DFT results

Calculations on TlFeO2 (No. 4) with r2SCAN+U yield a K0 of 33 GPa.